Q: What does r²SCAN give for cesium azide (CsN3) [C2/m]?
A: The net magnetic moment μ is 0.00 μB per atom.

Q: What does GGA-PBE give for Al1 Mg1 Y1 [P-62m]?
A: The crystal density is 3.27 g/cm^3, the ΔE vs. competing phases is -14 meV per atom, the cohesion energy is 3.38 eV atom⁻¹ and the Fermi-level density of states is 0.19 per eV per atom.

Q: What does r²SCAN give for Ga5 Mn2 [P4/mbm]?
A: The formation energy per atom is -0.15 eV atom⁻¹.

Q: What does r2SCANh give for potassium tellurite (K2TeO3) [P-3]?
A: The theoretical smallest direct gap is 4.89 eV, the crystal density is 3.51 g/cm^3 and the ΔE vs. competing phases is -103 meV per atom.

Task: estimate the r²SCAN result for alpha-tin(II) diphosphate.
Answer: formation energy per atom -2.04 eV atom⁻¹

Q: What does HSE give for sodium lutetium fluoride (NaLuF4) [P3]?
A: The theoretical smallest direct gap is 9.62 eV, the crystal density is 6.41 g/cm^3 and the ΔE vs. competing phases is -29 meV per atom.

Task: estimate the GGA-PBE result for Se4 Sn2 Sr1 [Cmc21].
Answer: formation energy per atom -0.82 eV atom⁻¹

Task: estimate the r2SCAN+rVV10 result for Dion–Jacobson CsLaTa2O7.
Answer: modulus of elasticity in shear 52 GPa and tensile modulus 132 GPa

Q: What does r2SCAN+rVV10 give for In1 Sr1 Te3 Tl3 [Fmm2]?
A: The atomic volume is 32.7 Å3/atom.

Task: estimate the r2SCANh result for mercuric sulfate (HgSO4) [C2/c].
Answer: net magnetic moment μ 0.00 μB per atom

Task: estimate the r2SCAN+U result for Al6 Cr1 Ge1 H3 O14 [P1].
Answer: formation energy per atom -2.68 eV atom⁻¹

Task: estimate the G0W0 with spin-orbit coupling result for Ba1 Ga2 Te4 [I-4].
Answer: theoretical bandgap energy 2.44 eV

Q: What does r²SCAN give for NaAuS2 [P4/mbm]?
A: The net magnetic moment μ is 0.00 μB per atom.

Task: estimate the DD-r2SCANH result for Al1 B1 S3 [P61].
Answer: smallest vertical gap relative to the band gap E_g, both from DD-r2SCANH 0.41 eV

Q: What does r²SCAN give for Ag2 F6 Pd1 [P-31m]?
A: The crystal density is 5.68 g/cm^3 and the cohesion energy is 3.12 eV atom⁻¹.

Task: estimate the r²SCAN result for Ba1 Ge3 Ir1 [I4mm].
Answer: crystal density 8.53 g/cm^3, ΔE vs. competing phases -20 meV per atom, cohesion energy 4.72 eV atom⁻¹ and Fermi-level density of states 0.34 per eV per atom

Q: What does r2SCAN+rVV10 give for In3 Na1 S4 [I422]?
A: The crystal density is 4.39 g/cm^3, the ΔE vs. competing phases is 128 meV per atom and the cohesion energy is 3.46 eV atom⁻¹.

Q: What does r2SCAN+rVV10 give for lithium orthothiophosphate (Li3PS4) [I-42m]?
A: The crystal density is 1.94 g/cm^3 and the cohesion energy is 3.66 eV atom⁻¹.

Task: estimate the GGA-PBE result for potassium tetrafluoromanganate(III) (KMnF4) [P21/c].
Answer: crystal density 3.03 g/cm^3 and cohesion energy 4.21 eV atom⁻¹

Task: estimate the r²SCAN result for YbPt5P [P4/mmm].
Answer: theoretical bandgap energy 0.00 eV

Q: What does r2SCAN+rVV10 give for Fe3 S4 V1 [P63mc]?
A: The theoretical smallest direct gap is 0.59 eV.

In the lab, NaCN (Fm-3m) shows a density of 1.6 g/cm³ (298 K).
Q: What does r²SCAN give for antiferroelectric NaCN [Pmmn]?
A: The crystal density is 1.72 g/cm^3, the ΔE vs. competing phases is 191 meV per atom and the cohesion energy is 4.79 eV atom⁻¹.

Task: estimate the GGA-PBE result for Rb3LuBr6 [P21/c].
Answer: net magnetic moment μ 0.00 μB per atom

Q: What does r2SCAN+U give for Fe3 La4 O12 Ru1 [P-1]?
A: The crystal density is 6.85 g/cm^3 and the ΔE vs. competing phases is 16 meV per atom.